At the MACE-MPA-0 (machine-learned potential) level, V6CoPd [Pm-3] shows an energy relative to the composition-weighted average of V3Co and V3Pd in their Pm-3n forms of 8.719 meV atom⁻¹.
At the mBEEF level, V12Co3Pd intermetallic [Fm-3, #202] (remark: doubtful: it includes the strain energy of another functional's geometry) shows an energy relative to the composition-weighted average of V3Co and V3Pd in their Pm-3n forms of 0.963 meV atom⁻¹.